Computed values

We ran PBEsol, on the structure from r²SCAN+rVV10, of the electrons alone, at long wavelengths on BaPTe3 [No. 14] and found that its refractive index calculated with the PBEsol functional is 3.151 and its PBEsol birefringence is 0.140.
We ran PBEsol, on the structure from r²SCAN, of the electrons alone, at long wavelengths on Pb2BiF7 [No. 8] and found that its refractive index calculated with the PBEsol functional is 1.871 and its PBEsol birefringence is 0.045.